First-principles data

Within LAK on r²SCAN geometries, a Ga atom (neighbours O at 1.83, 1.85 and 1.88 Å; nearest metal Ga at 2.97 Å; 1.94 Å from the defect) with the most spin in its sphere at an O vacancy (charge +1; the missing O was bonded to 1 Ga and 2 Zn; nearest metals Ga at 1.9 Å, Zn at 2.1 Å, Zn at 2.5 Å, Zn at 3.2 Å and Ga at 3.3 Å) in amorphous In-Ga-Zn-O (In:Ga:Zn = 1:1:2) (remark: not checked against measurements; a learned potential made the glass; the isotropic part lacks core polarization; this form is never the stable one in HSE06) is found to have an isotropic hyperfine parameter for ⁶⁹Ga of 1941 MHz, a ⁶⁹Ga hyperfine tensor principal component with the smallest absolute value of 1869 MHz, a ⁶⁹Ga hyperfine coupling Ayy (intermediate-magnitude principal value) of 1871 MHz and a gallium-69 principal hyperfine parameter A of largest magnitude of 2083 MHz.

the neutral complex [Ni(H2P2O7)(H2O)5] in water (octahedral, triplet, ligand bound by 1 phosphoryl O, protonated at phosphoryl O ×2; ligand, in any protonation state: pyrophosphate) was studied in B3LYP-D4/C-PCM with no outer waters, where its d(O–H) of the most positively charged hydrogen equals 0.974 angstrom, its zero point energy EZP equals 470.2 kJ mol⁻¹ and its Ni coordination number equals 6.